Computed values

According to LDA, Ta3NbW2Mo2 in No. 107 (remark: doubtful: it includes the strain energy of another functional's geometry) has an energy of mixing ΔE_mix (reference states: Ta2WMo and Nb2WMo, both in space group P4/mmm) of -0.477 meV per atom.